O atom adsorbed on Rh(111) at a CO precoverage of 6.0 nm⁻², 1.01 nm² cell by rev-vdW-DF2 => shortest bond from adsorbate O to surface Rh 1.96 Å